Crystal & Space group & System & Theory & Result \\
\hline
dihafnium nitride & No. 136 & -1% biaxial strain in the (001) plane & GGA-PBE & near-Fermi-level density of states (DOS, window half-width ≈ 0.2 eV) 0.409 states/eV per atom \\
CoNiSi4 & No. 166 & +3% biaxial strain in the (0001) plane, other dimensions held & vdW-DF-cx & near-Fermi-level density of states (DOS, window half-width ≈ 0.2 eV) 0.219 states/eV per atom; strain-induced change in total energy 25.80 meV atom⁻¹; mean in-plane stress σ_∥ (positive = tensile) 9.757 GPa \\